HSE06+D3 predicts that the Cd(Sn)[0] defect (site 2 of 2) in ordered Mg0.5Cd1.5SnO3 [Pm, monoclinic] (24-site supercell) has a mean outward shift of the defect site's first shell of neighbours of 0.164 Å and a largest shift of a host atom of 0.278 Å.
DFT (r2SCAN) predicts that a neutral Se-on-S antisite (site 1 of 2) in Cd5S3Se2 [C2] (30-atom cell) has a mean outward shift of the defect site's first shell of neighbours of 0.087 Å and a largest shift of a host atom of 0.090 Å.
DFT (r2SCAN) predicts that a neutral W vacancy (site 1 of 3) in W7Mo [R-3m] (32-atom cell) has a mean outward shift of the defect site's first shell of neighbours of -0.025 Å and a largest shift of a host atom of 0.027 Å.
DFT (r2SCAN) predicts that the Ta(Co)[0] defect in CoTa [P63/mmc, hexagonal] (36-site supercell) has a mean outward shift of the defect site's first shell of neighbours of 0.073 Å and a largest shift of a host atom of 0.190 Å.
DFT-PBEsol predicts that the v(Ti)[0] defect in Co4MnTi [F-43m, cubic] (24-site supercell) has a mean outward shift of the defect site's first shell of neighbours of -0.023 Å and a largest shift of a host atom of 0.060 Å.
DFT (r2SCAN) gives a neutral Y-on-Ag antisite in Y2Pd5Ag [I4/mmm] (32-atom cell) a mean outward shift of the defect site's first shell of neighbours of 0.057 Å and a largest shift of a host atom of 0.150 Å.
r2SCAN+D3(BJ) predicts that the v(Br)[0] defect (5-fold site) in SnKFBr2 [P21/m, monoclinic] (30-site supercell) (remark: doubtful: a label or description may not fit the structure that was computed) has a mean outward shift of the defect site's first shell of neighbours of -0.376 Å.
DFT (r2SCAN) gives a neutral Cu vacancy in Ir2CuAl4 [R-3m] (49-atom cell) a mean outward shift of the defect site's first shell of neighbours of -0.031 Å and a largest shift of a host atom of 0.118 Å.
DFT (r2SCAN) gives the v(Zn)[0] defect (next to 12 Ni and 4 Zn) in Zn3Ni8Zr [P3m1, trigonal] (36-site supercell) a mean outward shift of the defect site's first shell of neighbours of -0.032 Å and a largest shift of a host atom of 0.239 Å.
DFT (r2SCAN) gives the v(Sb)[0] defect (site 1 of 2) in ordered Ca4Sb2.5P0.5 [I-4, tetragonal] (28-site supercell) a mean outward shift of the defect site's first shell of neighbours of 0.187 Å and a largest shift of a host atom of 0.260 Å.
DFT (r2SCAN) gives a neutral As vacancy in In3AsS2 [Immm] (30-atom cell) a mean outward shift of the defect site's first shell of neighbours of -0.238 Å and a largest shift of a host atom of 0.604 Å.
DFT (r2SCAN) gives the v(Al)[0] defect in AlFe4Si3 [P4/mmm, tetragonal] (32-site supercell) a mean outward shift of the defect site's first shell of neighbours of -0.026 Å and a largest shift of a host atom of 0.028 Å.
DFT (r2SCAN) predicts that the v(Au)[0] defect in AuSr2Ge3 [Fmmm, orthorhombic] (24-site supercell) has a mean outward shift of the defect site's first shell of neighbours of -0.073 Å and a largest shift of a host atom of 0.081 Å.
DFT (r2SCAN) predicts that a neutral Cr vacancy (next to 8 Cr) in V3Cr5 [Im-3m] (32-atom cell) has a mean outward shift of the defect site's first shell of neighbours of -0.029 Å and a largest shift of a host atom of 0.029 Å.
DFT (r2SCAN) predicts that the v(Sr)[0] defect in RhSrGe3 [I4mm, tetragonal] (25-site supercell) has a mean outward shift of the defect site's first shell of neighbours of -0.074 Å and a largest shift of a host atom of 0.164 Å.
r2SCAN+D3(BJ) gives the Se(Te)[0] defect (site 1 of 2) in Te3Se4 [C2/m, monoclinic] (35-site supercell) a mean outward shift of the defect site's first shell of neighbours of -0.166 Å and a largest shift of a host atom of 0.212 Å.
DFT (r2SCAN) predicts that the v(Al)[0] defect (site 2 of 2) in AlB2N3 [Pm, monoclinic] (48-site supercell) has a mean outward shift of the defect site's first shell of neighbours of 0.149 Å and a largest shift of a host atom of 0.591 Å.
DFT (r2SCAN) gives the v(Zr)[0] defect in Al3Cu2CoZrSc2 [Amm2, orthorhombic] (36-site supercell) a mean outward shift of the defect site's first shell of neighbours of 0.000 Å and a largest shift of a host atom of 0.077 Å.
hybrid DFT (HSE06) predicts that the v(F)[0] defect in MnF2 (manganese(II) fluoride) [Pbcn, orthorhombic] (24-site supercell) has a mean outward shift of the defect site's first shell of neighbours of -0.084 Å and a largest shift of a host atom of 0.158 Å.
DFT (r2SCAN) predicts that the Au(Cu)[0] defect (site 2 of 2) in Cu3Au12Mn [P4/mmm, tetragonal] (32-site supercell) has a mean outward shift of the defect site's first shell of neighbours of 0.042 Å and a largest shift of a host atom of 0.068 Å.
DFT (r2SCAN) predicts that the Cu(Se)[0] defect in CuKSe [P63/mmc, hexagonal] (24-site supercell) has a mean outward shift of the defect site's first shell of neighbours of 0.027 Å and a largest shift of a host atom of 0.027 Å.
DFT (r2SCAN) predicts that a neutral Nb-on-Al antisite (next to 3 Al, 12 Fe and 1 Nb) in NbFe8Al3 [P3m1] (36-atom cell) has a mean outward shift of the defect site's first shell of neighbours of 0.010 Å and a largest shift of a host atom of 0.056 Å.
DFT (r2SCAN) predicts that the v(La)[0] defect in Ir2LaGe [I41/amd, tetragonal] (32-site supercell) has a mean outward shift of the defect site's first shell of neighbours of -0.034 Å and a largest shift of a host atom of 0.128 Å.
DFT (r2SCAN) predicts that the v(Y)[0] defect (next to 1 Bi, 2 P and 3 Te) in BiY6P2Te3 [P-1, triclinic] (36-site supercell) has a mean outward shift of the defect site's first shell of neighbours of 0.018 Å and a largest shift of a host atom of 0.154 Å.